First-principles data

amorphous Si4O5N2, Br on O's site, mean over sites | hybrid DFT (HSE06) (remark: this method failed its lab check in oxides; a learned potential made the glass; HSE06 spreads holes too much in silica; only 3 of 6 sites gave a value) | effective correlation energy U (charge 0): -0.57 eV
amorphous Al-Mg-Si-Sc-O (cation ratio Al:Mg:Si:Sc = 32:29:23:16) | DFT (r2SCAN) (remark: a learned potential made the glass) | formation energy: -3.112 eV/atom